Computed values

Experimentally, PdSb (B8_1, P63/mmc) has a band gap of 0 eV (a metal, no gap). We ran r²SCAN on cubic palladium antimonide (PdSb) (P2$_1$3, No. 198) and found that its computed energy band gap is 0.0 eV.
We ran r²SCAN+rVV10 on rhombohedral MnZrTe$_3$ (R$\bar{3}$, No. 148) and found that its computed energy band gap is 0.2 eV.
We ran HSE06 on tetragonal Pb$_2$OF$_2$ (P4$_2$/nmc, No. 137) and found that its computed energy band gap is 3.8 eV.
When tetragonal GdYbAl$_6$ (I4mm, No. 107) is calculated with r²SCAN, the computed energy band gap is 0.0 eV.
We ran r²SCAN+rVV10 on monoclinic Ca$_2$Be(BO$_3$)$_2$ (C2, No. 5) and found that its computed energy band gap is 5.0 eV.
We ran r²SCAN+rVV10 on PbF4 (I4/mmm) and found that its computed energy band gap is 2.7 eV.
We ran HSEsol on monoclinic Cs$_2$SiSe$_3$ (C2/m, No. 12) and found that its computed energy band gap is 3.1 eV.
When LT-lithium cobalt oxide is calculated with HSE06, the computed energy band gap is 4.4 eV.
We ran r²SCANh on monoclinic K$_2$Ru(NO)(NO$_2$)$_2$Cl$_3$ (P2$_1$/m, No. 11) and found that its computed energy band gap is 3.3 eV.
We ran r²SCAN on monoclinic FeCr$_4$VS$_8$ (P2/m, No. 10) and found that its computed energy band gap is 0.6 eV.
We ran r²SCAN+U on quadruple perovskite BiMn$_7$O$_{12}$ (Cm, No. 8) and found that its computed energy band gap is 0.0 eV.
We ran r²SCAN on rhombohedral GdHfN$_2$ (R$\bar{3}$m, No. 166) and found that its computed energy band gap is 0.0 eV.
When monoclinic CaBiO$_2$(NO$_2$) (Cm, No. 8) is calculated with HSE06, the computed energy band gap is 3.5 eV.
We ran DD-RSH-CAM with spin-orbit coupling on tetragonal Ag$_3$Al$_2$Te$_4$I (I$\bar{4}$m2, No. 119) and found that its computed energy band gap is 1.7 eV.
When tetragonal NaLu$_2$TaO$_4$F$_4$ (I$\bar{4}$, No. 82) is calculated with DD-r²SCANH with spin-orbit coupling, the computed energy band gap is 8.9 eV.
Experimentally, Cu2Se (phase not stated) has a band gap of 1.2 eV (possibly direct). We ran HSE06 on tetragonal copper(I) selenide (Cu$_2$Se) (P4$_3$2$_1$2, No. 96) and found that its computed energy band gap is 1.2 eV.